- adsorbate-free Cu(111), surface Cu atom (bonded to H and 9 Cu; level with the adsorbate-free surface's top heavy atom; one of 6 alike) beside reacted SnH4 (split into H2Sn (on Cu) and 2 × H (on Cu)), at a coverage of 1.14/nm²: RPBE ΔSCF on r2SCAN+rVV10 geometries (remark: its lab check passed, but had no case like this; other products may be lower) core-level Cu 2p3/2 binding energy (from the Fermi level, calibrated to one measured line) 932.70 eV, core-level Cu 2p3/2 binding-energy shift (relative to the substrate's own line) -0.11 eV